First-principles data

compound  space group  case  theory  remark  surface energy [J/m²]
MnAl9Si2  P-3m1  (0001) surface  r2SCAN  -  0.8
tetragonal Fe₅Ga₃  #139  (301) surface  r2SCAN  -  1.7
triclinic Fe₆CN₃  #1  (11-1) surface  r2SCAN  -  0.7
triclinic MgSc₂NbO₅N  #1  (112) surface  r2SCAN  -  1.5
orthorhombic RuOs₂O₆  #58  (011) surface  r2SCAN  -  1.6
trigonal Mo₂Re₂H₃  #164  (10-11) surface  r2SCAN  -  2.7
monoclinic K₃SiTe₃  #12  (010) surface  r2SCAN  may be polar  0.4
tetragonal Cs₂SbICl₅  #123  (102) surface  r2SCAN  -  0.1
monoclinic CrS  #15  (11-2) surface  r2SCAN  -  0.6
Mg3Nb15Sn2  P-4m2  (103) surface  r2SCAN  -  1.9
cubic Fe₂MoAl  #225  (110) surface  r2SCAN  -  2.3
cubic ScPtAs  #216  (111) surface  r2SCAN  -  1.6